Simulation summary

r2SCAN+D3(BJ) gives ordered TiS0.8Se1.2 (No. 12) (C2/m order with 53% unlike pairs) a lattice parameter along the a axis of 13.31 Å, a unit-cell parameter b of 3.478 Å, a lattice constant c of 13.42 Å, a theoretical density of 4.498 g/cm3, a mean distance to the closest neighbouring atom of 2.461 Å and a conventional unit cell angle β of 91.00 deg.

r2SCAN+rVV10 gives C10H12As2 (No. 2) (remark: doubtful) an effective mass of electrons of 3.19 m₀.

EAM (force field) predicts that ZrTaCoNi3 (No. 9) has a cell volume per atom of 13.1 A^3/atom.

WC gives Mg2MnPN4 (No. 42) (remark: doubtful: it includes the strain energy of another functional's geometry) an enthalpy of formation of -0.92 eV atom⁻¹.